Simulation summary

r2SCAN+rVV10 gives TaVSbTe$_6$ in P2 (remark: the magnetic order is undecided) a maximum atomic magnetic moment μ$_{max}$ of 1.98 Bohr magnetons, a saturation magnetisation μ_0M_s of 0.07 T and an absolute value of the spin polarization at E$_F$ of 53 %. r2SCAN+rVV10 gives Bi$_2$CrS$_4$ (bismuth chromium sulfide) in P3 (remark: the magnetic order is undecided) a maximum atomic magnetic moment μ$_{max}$ of 2.76 Bohr magnetons, a saturation magnetisation μ_0M_s of 0.00 T, an absolute value of the spin polarization at E$_F$ of 3 % and a ferromagnetic stabilization energy relative to the lowest competing magnetic order of -2 meV per magnetic atom. r2SCAN meta-GGA gives MnGeSi$_2$N$_5$ in P$\bar{1}$ a maximum atomic magnetic moment μ$_{max}$ of 3.18 Bohr magnetons, a saturation magnetisation μ_0M_s of 0.00 T and a ferromagnetic stabilization energy relative to the lowest competing magnetic order of -116 meV per magnetic atom. r2SCAN meta-GGA predicts that Co$_3$Pd intermetallic in Pm$\bar{3}$m has a maximum atomic magnetic moment μ$_{max}$ of 2.08 Bohr magnetons, a saturation magnetisation μ_0M_s of 1.48 T, an absolute value of the spin polarization at E$_F$ of 62 % and a ferromagnetic stabilization energy relative to the lowest competing magnetic order of 175 meV per magnetic atom. r2SCAN meta-GGA gives FePd$_6$Ag intermetallic in Fm$\bar{3}$m a maximum atomic magnetic moment μ$_{max}$ of 3.59 Bohr magnetons, a saturation magnetisation μ_0M_s of 0.52 T, an absolute value of the spin polarization at E$_F$ of 55 % and a ferromagnetic stabilization energy relative to the lowest competing magnetic order of 88 meV per magnetic atom. r2SCAN meta-GGA predicts that SrNiAg in P21/m (remark: the magnetic order is undecided) has a maximum atomic magnetic moment μ$_{max}$ of 0.81 Bohr magnetons, a saturation magnetisation μ_0M_s of 0.09 T, an absolute value of the spin polarization at E$_F$ of 37 % and a ferromagnetic stabilization energy relative to the lowest competing magnetic order of 0.0 meV per magnetic atom. r2SCAN meta-GGA predicts that InOsO$_4$ (indium osmium oxide) in Pnc2 has a maximum atomic magnetic moment μ$_{max}$ of 1.18 Bohr magnetons, a saturation magnetisation μ_0M_s of 0.00 T and a ferromagnetic stabilization energy relative to the lowest competing magnetic order of -192 meV per magnetic atom. r2SCANh gives CrWO$_4$ (chromium tungsten oxide) in C2/m a maximum atomic magnetic moment μ$_{max}$ of 2.40 Bohr magnetons, a saturation magnetisation μ_0M_s of 0.00 T and a ferromagnetic stabilization energy relative to the lowest competing magnetic order of -26 meV per magnetic atom. r2SCAN meta-GGA gives Li$_2$CuF$_6$ (lithium copper fluoride) in P4$_2$/mnm a maximum atomic magnetic moment μ$_{max}$ of 0.56 Bohr magnetons, a saturation magnetisation μ_0M_s of 0.00 T and a ferromagnetic stabilization energy relative to the lowest competing magnetic order of -9 meV per magnetic atom. r2SCAN meta-GGA predicts that Ce3EuErN5 in R3m (remark: 4f moments left out; the magnetic order is undecided) has a maximum atomic magnetic moment μ$_{max}$ of 6.52 Bohr magnetons, a saturation magnetisation μ_0M_s of 0.00 T, an absolute value of the spin polarization at E$_F$ of 0.00 % and a ferromagnetic stabilization energy relative to the lowest competing magnetic order of -1 meV per magnetic atom. r2SCAN+rVV10 predicts that TiMo2Te4 in P-1 (remark: the magnetic order is undecided) has a maximum atomic magnetic moment μ$_{max}$ of 1.36 Bohr magnetons, a saturation magnetisation μ_0M_s of 0.00 T and a ferromagnetic stabilization energy relative to the lowest competing magnetic order of -2.5 meV per magnetic atom. r2SCAN meta-GGA predicts that Hf$_6$FeTe$_2$ (hafnium iron telluride) in P$\bar{6}$2m (remark: the magnetic order is undecided) has a maximum atomic magnetic moment μ$_{max}$ of 1.19 Bohr magnetons, a saturation magnetisation μ_0M_s of 0.04 T, an absolute value of the spin polarization at E$_F$ of 8 % and a ferromagnetic stabilization energy relative to the lowest competing magnetic order of 7 meV per magnetic atom. r2SCAN meta-GGA predicts that Mn$_4$Co$_3$Ni intermetallic in P4/mmm has a maximum atomic magnetic moment μ$_{max}$ of 3.41 Bohr magnetons, a saturation magnetisation μ_0M_s of 0.34 T, an absolute value of the spin polarization at E$_F$ of 44 % and a ferromagnetic stabilization energy relative to the lowest competing magnetic order of -123 meV per magnetic atom. r2SCAN+rVV10 predicts that Fe$_3$Zn$_3$As$_4$ (iron zinc arsenide) in Pmmn has a maximum atomic magnetic moment μ$_{max}$ of 2.91 Bohr magnetons, a saturation magnetisation μ_0M_s of 0.00 T and a ferromagnetic stabilization energy relative to the lowest competing magnetic order of -238 meV per magnetic atom. r2SCAN+U gives V$_2$SiO$_6$ in P1 (remark: the magnetic order is undecided) a maximum atomic magnetic moment μ$_{max}$ of 1.19 Bohr magnetons, a saturation magnetisation μ_0M_s of 0.24 T and a ferromagnetic stabilization energy relative to the lowest competing magnetic order of 0.0 meV per magnetic atom. r2SCAN+U predicts that CrNbO$_4$ (chromium niobium oxide) in I4$_1$md has a maximum atomic magnetic moment μ$_{max}$ of 2.41 Bohr magnetons, a saturation magnetisation μ_0M_s of 0.00 T and a ferromagnetic stabilization energy relative to the lowest competing magnetic order of -0.5 meV per magnetic atom.